DFT results

* Al (space group Fm-3m), pair of substitutional silicon (replacing aluminum) and interstitial oxygen atoms, 108-site supercell, pair separation 4.41 Å, 1 common host neighbor, O coordinated by 4 Al: r²SCAN relaxation volume difference ΔΩ_rel (pair minus sum of isolated defects) 0.2 Å³, maximum host-atom displacement 0.16 Å, q_Bader(Si) -1.65 e, minimum Si-Al distance 2.73 Å, offset Δr(Si) from the lattice site 0.06 Å, q_Bader(O) -1.86 e
* Cu (space group Fm-3m), pair of nitrogen and oxygen interstitials, 108-site cell, pair separation 2.67 Å, 2 common host neighbours, N with 6 and O with 6 Cu neighbours: r²SCAN relaxation volume difference ΔΩ_rel (pair minus sum of isolated defects) -0.6 Å³, maximum host-atom displacement 0.25 Å, q_Bader(N) -1.20 e, minimum N-Cu distance 1.91 Å, q_Bader(O) -1.14 e, minimum O-Cu distance 1.94 Å